crystal  space group  case  functional  remark  solute-vacancy binding energy (positive if they attract) [eV]
W2C  P-31m  Ag migration by the vacancy mechanism, on W's site, paired with a vacancy of W  PBEsol on r2SCAN geometries  not checked against measurements  0.38
hexagonal AlTa2C  P63/mmc  copper diffusion by exchange with a vacancy, on the Al sublattice, in a pair with one Al vacancy  r²SCAN  not checked against measurements  -0.15
hexagonal TaSi2  P6222  germanium diffusion by exchange with a vacancy, on the Si sublattice, in a pair with one Si vacancy  RPBE on r2SCAN geometries  not checked against measurements  0.18
orthorhombic MoN  Pnma  silver diffusion by exchange with a vacancy, on the Mo site, paired with a V_Mo, axes b < c < a  optB86b-vdW on r2SCAN geometries  not checked against measurements; the perfect host can distort, which makes this less sure; a structure wasn't relaxed in its final electronic state  0.44
trigonal Ta2N  P-31m  manganese diffusion by exchange with a vacancy, on the Ta sublattice, in a pair with one Ta vacancy  RPBE on r2SCAN geometries  not checked against measurements  0.20
cubic HfN  Fm-3m  silver diffusion by exchange with a vacancy, on the N sublattice, in a pair with one N vacancy  PBEsol on r2SCAN geometries  not checked against measurements  0.13
Ti2CN  I41/amd  Cu migration by the vacancy mechanism, an ordered alloy, on Ti's site, paired with a vacancy of Ti  r²SCAN  not checked against measurements  -0.04
orthorhombic Mo2C  Pbcn  aluminum diffusion by exchange with a vacancy, replacing molybdenum, paired with a molybdenum vacancy, with a < c < b  PBEsol on r2SCAN geometries  not checked against measurements  0.09
tetragonal Al3Ti  I4/mmm  gallium diffusion by exchange with a vacancy, on the Al sublattice, in a pair with one Al vacancy  RPBE on r2SCAN geometries  not checked against measurements  0.02
tetragonal Al2Cu  I4/mcm  indium diffusion by exchange with a vacancy, on the Al sublattice, in a pair with one Al vacancy  PBEsol on r2SCAN geometries  not checked against measurements  0.33
cubic AlNi  Pm-3m  iron diffusion by exchange with a vacancy, on the Al sublattice, in a pair with one Al vacancy  optB86b-vdW on r2SCAN geometries  not checked against measurements  0.01
cubic ZrN  Fm-3m  copper diffusion by exchange with a vacancy, on the N sublattice, in a pair with one N vacancy  PBEsol on r2SCAN geometries  not checked against measurements  0.08
TiAlN2  I41/amd  Sn migration by the vacancy mechanism, an ordered alloy, on N's site, paired with a vacancy of N  RPBE on r2SCAN geometries  not checked against measurements  1.46
tetragonal Mo2N  I41/amd  tantalum diffusion by exchange with a vacancy, on the Mo sublattice, in a pair with one Mo vacancy  optB86b-vdW on r2SCAN geometries  not checked against measurements; the host's order may not be its lowest; the perfect host can distort, which makes this less sure  0.04
orthorhombic TiSi2  Fddd  hafnium diffusion by exchange with a vacancy, substitutional on the Ti site, paired with V_Ti, lattice parameters a < b < c  RPBE on r2SCAN geometries  not checked against measurements  0.06
hexagonal TaN  P-6m2  cobalt diffusion by exchange with a vacancy, on the N sublattice, in a pair with one N vacancy  RPBE on r2SCAN geometries  not checked against measurements  1.48
hexagonal NbN  P-6m2  tungsten diffusion by exchange with a vacancy, on the Nb sublattice, in a pair with one Nb vacancy  RPBE on r2SCAN geometries  not checked against measurements  0.11
Ti5Si3  P63/mcm  Au migration by the vacancy mechanism, on Ti's site, paired with a vacancy of Ti  optB86b-vdW on r2SCAN geometries  not checked against measurements  0.24
cubic TiC  Fm-3m  nickel diffusion by exchange with a vacancy, on the C sublattice, in a pair with one C vacancy  r²SCAN  not checked against measurements  0.21
orthorhombic NiSi  Pnma  copper diffusion by exchange with a vacancy, replacing nickel, paired with a nickel vacancy, b the shortest and c the longest axis  PBEsol on r2SCAN geometries  not checked against measurements  0.11
tetragonal MoSi2  I4/mmm  silver diffusion by exchange with a vacancy, on the Mo sublattice, in a pair with one Mo vacancy  RPBE on r2SCAN geometries  not checked against measurements; may not be converged with the cell's size  0.32
tetragonal Nb4N3  I4/mmm  aluminum diffusion by exchange with a vacancy, on the Nb sublattice, in a pair with one Nb vacancy  PBEsol on r2SCAN geometries  not checked against measurements  0.15
hexagonal MoP  P-6m2  copper diffusion by exchange with a vacancy, on the Mo sublattice, in a pair with one Mo vacancy  r²SCAN  not checked against measurements; a structure wasn't relaxed in its final electronic state  0.17
WSi2  I4/mmm  Sn migration by the vacancy mechanism, on Si's site, paired with a vacancy of Si  optB86b-vdW on r2SCAN geometries  not checked against measurements; may not be converged with the cell's size  0.50